First-principles data

Task: estimate the r2SCAN meta-GGA result for In4Sb2S9 (P-3c1).
Answer: max. principal κ$_{L}$ (300 K, BTE, r2SCAN) 1.36 W/m·K

Task: estimate the r2SCAN meta-GGA result for TiBaSi$_{3}$O$_{9}$ (P-6c2, hexagonal).
Answer: max. principal κ$_{L}$ (300 K, BTE, r2SCAN) 4.42 W/m·K

Task: estimate the r2SCAN+rVV10 result for sulvanite copper niobium selenide (P-43m, cubic).
Answer: max. principal κ$_{L}$ (300 K, BTE, r2SCAN) 6.07 W/m·K

Q: What does r2SCAN+D4 give for WSeS (P-3m1)?
A: The max. principal κ$_{L}$ (300 K, BTE, r2SCAN) is 81.66 W/m·K.

Q: What does r2SCAN meta-GGA give for Al$_{3}$YN$_{4}$ (Cm, monoclinic)?
A: The max. principal κ$_{L}$ (300 K, BTE, r2SCAN) is 43.20 W/m·K.

Q: What does r2SCAN meta-GGA give for GaBe$_{2}$CuS$_{4}$ (I-42m, tetragonal)?
A: The max. principal κ$_{L}$ (300 K, BTE, r2SCAN) is 21.30 W/m·K.

Task: estimate the r2SCAN meta-GGA result for Zn$_{5}$SeS$_{4}$ (I-4m2, tetragonal).
Answer: max. principal κ$_{L}$ (300 K, BTE, r2SCAN) 19.69 W/m·K

Q: What does r2SCAN meta-GGA give for ZnMg$_{3}$S$_{4}$ (P-43m, cubic)?
A: The max. principal κ$_{L}$ (300 K, BTE, r2SCAN) is 17.72 W/m·K and the r2SCAN isotope effect P = (κ$_{pure}$ − κ$_{nat}$)/κ$_{nat}$ on the lattice thermal conductivity at 300 K is 5.3 %.

Q: What does r2SCAN meta-GGA give for Bi$_{2}$BaO$_{6}$ (P-31m, trigonal)?
A: The max. principal κ$_{L}$ (300 K, BTE, r2SCAN) is 4.94 W/m·K.

Q: What does r2SCAN meta-GGA give for RhAs2 (P21/c)?
A: The max. principal κ$_{L}$ (300 K, BTE, r2SCAN) is 30.57 W/m·K.

Q: What does r2SCAN meta-GGA give for Ba3B2S6 (C2/c)?
A: The max. principal κ$_{L}$ (300 K, BTE, r2SCAN) is 1.59 W/m·K.

Q: What does r2SCAN meta-GGA give for CuLaBaS$_{3}$ (Pnma, orthorhombic)?
A: The max. principal κ$_{L}$ (300 K, BTE, r2SCAN) is 2.23 W/m·K.

Q: What does r2SCAN+rVV10 give for FeSbTe (P2$_{1}$/c, monoclinic)?
A: The max. principal κ$_{L}$ (300 K, BTE, r2SCAN) is 18.61 W/m·K.

Task: estimate the r2SCAN+rVV10 result for Cd5SeS4 (R3m).
Answer: max. principal κ$_{L}$ (300 K, BTE, r2SCAN) 6.64 W/m·K

Q: What does r2SCAN meta-GGA give for AlZn$_{2}$CuS$_{4}$ (I-42m, tetragonal)?
A: The max. principal κ$_{L}$ (300 K, BTE, r2SCAN) is 12.49 W/m·K.

Task: estimate the r2SCAN meta-GGA result for lead(IV) sulfide (PbS$_{2}$) (Fd-3m, cubic).
Answer: max. principal κ$_{L}$ (300 K, BTE, r2SCAN) 2.93 W/m·K

Q: What does r2SCAN+rVV10 give for SnBeSb$_{2}$ (I-42d, tetragonal)?
A: The max. principal κ$_{L}$ (300 K, BTE, r2SCAN) is 21.05 W/m·K and the isotope effect P = κ$_{pure}$/κ$_{nat}$ − 1 on the lattice thermal conductivity at 300 K in vdW-corrected r2SCAN is 2.77 %.

Task: estimate the r2SCAN+rVV10 result for ScGe3Te6 (P-1) (temperature: 300).
Answer: max. principal κ$_{L}$ (300 K, BTE, r2SCAN) 1.35 W/m·K, Tr(κ$_{L}$)/3 of the isotopically pure material at 300 K (BTE, r2SCAN functional) 1.03 W/m·K, relative weight of four-phonon processes in the scattering of heat-conducting phonons at 300 K (r2SCAN Boltzmann transport) 13.0 %, phonon mean free path at 50% cumulative lattice thermal conductivity at 300 K (BTE, r2SCAN) 37.6 nm, lattice thermal conductivity κ$_{a}$ at 300 K from r2SCAN BTE calculations 1.25 W/m·K and κ$_{L}$ along b at 300 K (r2SCAN, phonon BTE) 1.31 W/m·K

Q: What does r2SCAN+rVV10 give for SnAlGaTe (Cc, monoclinic)?
A: The max. principal κ$_{L}$ (300 K, BTE, r2SCAN) is 9.47 W/m·K.

Task: estimate the r2SCAN meta-GGA result for CdBi$_{4}$O$_{9}$ (P2/c, monoclinic).
Answer: max. principal κ$_{L}$ (300 K, BTE, r2SCAN) 1.47 W/m·K

Task: estimate the r2SCAN meta-GGA result for Rb$_{2}$Sb$_{4}$O$_{11}$ (C2/m, monoclinic).
Answer: max. principal κ$_{L}$ (300 K, BTE, r2SCAN) 2.36 W/m·K

Task: estimate the r2SCAN+rVV10 result for Be$_{3}$ZnTe$_{4}$ (I-42m, tetragonal) (temperature: 300).
Answer: max. principal κ$_{L}$ (300 K, BTE, r2SCAN) 23.87 W/m·K, Tr(κ$_{L}$)/3 of the isotopically pure material at 300 K (BTE, r2SCAN functional) 25.81 W/m·K, relative weight of four-phonon processes in the scattering of heat-conducting phonons at 300 K (r2SCAN Boltzmann transport) 7.1 %, phonon mean free path at 50% cumulative lattice thermal conductivity at 300 K (BTE, r2SCAN) 165.3 nm, lattice thermal conductivity κ$_{a}$ at 300 K from r2SCAN BTE calculations 23.87 W/m·K and κ$_{L}$ along b at 300 K (r2SCAN, phonon BTE) 23.87 W/m·K

Q: What does r2SCAN meta-GGA give for MgGeO3 (P21/c)?
A: The max. principal κ$_{L}$ (300 K, BTE, r2SCAN) is 10.53 W/m·K.

Q: What does r2SCAN+rVV10 give for chalcopyrite ZnSiAs2 (I-42d)?
A: The max. principal κ$_{L}$ (300 K, BTE, r2SCAN) is 23.58 W/m·K.